Computed values

formula & symmetry & system & method & remark & result \\
\hline
amorphous In-Ga-Zn oxide (In:Ga:Zn = 1:4:1) & - & O atom (bonded to 2 In and 1 Ga; 2.80 Å from the defect) at an O vacancy holding one H (charge -1; as H on metal; the missing O was bonded to 1 In and 2 Ga; nearest metals Ga at 1.4 Å, In at 1.9 Å, Ga at 2.1 Å, In at 3.4 Å and Ga at 3.5 Å) & LAK on r2SCAN geometries & such values missed their lab check; a learned potential made the glass; metals trap two of the electrons, and in HSE06 such forms are almost never as stable as charge +1 & ¹⁷O quadrupole coupling C_Q (eQV_zz/h) 4.01 MHz \\
homogeneous gas reaction in which W(CO)5 oxidatively adds SiH2Cl2 to afford WH(SiHCl2)(CO)5 & - & - & ωB97M-V//ωB97X-D3(BJ) & this method missed its lab check on transition metals' reaction enthalpies; the bond is only partly broken in the product & ΔH_rxn at 298 K -104.2 kJ mol⁻¹; ΔrG(100 °C, 1 bar) -41.1 kJ mol⁻¹; ΔrG(200 °C, 1 bar) -23.2 kJ mol⁻¹; ΔrG(300 °C, 1 bar) -5.4 kJ mol⁻¹; ΔrG(400 °C, 1 bar) 12.4 kJ mol⁻¹ \\
CuAu-ordered GaAlAs2 & P-4m2 & Sn_As center, an ordered alloy & DD-RSH-CAM & a lower state may be missing; a further charge may be stable; this method missed its lab check & max. stable charge state q 0.00 e; minimum stable charge q_min -1 e \\
the transition state for diffusion of H into the Si-terminated NiSi2(111) surface & - & the most weakly bound atom of an adsorbed layer of 9.8 H atoms/nm² (5 per cell), with the others left on the surface, between its most stable site on the surface and that up to 2.58 Å deep & rev-vdW-DF2 & - & largest atomic displacement in the host lattice caused by all the cell's hydrogen atoms together 0.37 Å; substrate deformation energy per supercell caused by all its H atoms 0.64 eV \\
germanium & - & Si_Ge-O_i pair, at the measured lattice, charge 0 & r²SCAN & such values missed their lab check; one k-point can split like atoms by about 0.3 eV & Ge 2p XPS binding energy shift from the pristine host (initial-state approximation, one atom 3.9 Å away from the defect center) -0.06 eV; Ge 2p XPS binding energy shift from the pristine host (initial-state approximation, one atom 4.2 Å away from the defect center) 0.06 eV; Ge 2p XPS binding energy shift from the pristine host (initial-state approximation, one atom 4.3 Å away from the defect center) 0.06 eV; Ge 2p XPS binding energy shift from the pristine host (initial-state approximation, one atom 4.4 Å away from the defect center) -0.15 eV; initial-state Ge 2p core-level binding-energy shift relative to the perfect crystal, averaged over 2 atoms 4.5 Å from the defect center -0.04 eV; initial-state Ge 2p core-level binding-energy shift relative to the perfect crystal, averaged over 2 atoms 5.9 Å from the defect center -0.08 eV \\
amorphous In-Ga-Zn oxide (In:Ga:Zn = 1:3:2) & - & Zn atom (bonded to 4 O; 3.54 Å from the defect) at an O vacancy (charge 0; the missing O was bonded to 1 In, 1 Ga and 2 Zn; nearest metals Ga at 1.5 Å, Zn at 1.5 Å, Zn at 2.3 Å, In at 2.7 Å and Ga at 3.4 Å) & LAK on r2SCAN geometries & such values missed their lab check; a learned potential made the glass & QCC C_Q for Zn-67 18.8 MHz \\
loss of OH from Ru(OH)4 to give Ru(OH)3 in the gas phase & - & - & r2SCAN-D4//ωB97X-D3(BJ) & not checked against measurements & bond dissociation energy D_0 2.99 eV \\
C15 NbBe2 & - & r2SCAN structure & r2SCAN + Boltzmann transport with a constant mean free path & this method missed its lab check; the bands' parts of the mean Hall coefficient nearly cancel, so unequal scattering could change even its sign & single-band carrier concentration at 295 K from the absolute value of the mean RH 1.80 ×10²² cm⁻³; Hall mobility at 295 K divided by the mean free path in nm 1.82 cm²/(V s) \\
gaseous InCl3(NHMe2)⁺ & - & doublet, in loosely held pieces, cation of: trichloro(dimethylamine)indium & ωB97X-D3(BJ) & - & zero point energy (ZPE) 2.590 eV \\
Cu/Rh(111) (single adatom, B step, triangular microfacet) & - & - & transition-state theory on r2SCAN+rVV10 with PBEsol's prefactor & this method missed its lab check on barriers; the slab's magnetism may be an artefact; only a scale, as the barrier is under 3 kT & per-path rate constant for adatom hopping on the terrace at 250 °C 1.2e+11 s⁻¹; per-path rate constant for adatom hopping on the terrace at 400 °C 2.3e+11 s⁻¹ \\
MoO3 etching by aqueous HF2⁻ plus NH4⁺ (cluster MoO2(OH)-OMoO2OH, Mo-O bond broken) & - & 3 further explicit waters, etchant at 1 mol/L, its parts already together, a path on which the metal first binds the new group & ωB97M-V/SMD//B3LYP-D4 & this method missed its lab check; the metal has fewer neighbors than in many solids, so may react far more easily than its film; the metal may hold too few waters; ωB97M-V's barriers on metals are below measured ones; forms with a further bridge, which can be much lower, were left out & Gibbs free energy barrier at 25 °C (largest rise from the reactants or any preceding minimum) 17.2 kJ mol⁻¹; lg(k/s⁻¹) per bond from Eyring theory at 25 °C and c(preassociated etchant) = 1 mol/L 9.8 \\
loss of NH3 from ZnCl2(NH3) to give ZnCl2 in the gas phase & - & - & CCSD(T)//ωB97X-D3(BJ) & not checked against measurements & bond dissociation energy D_0 0.87 eV \\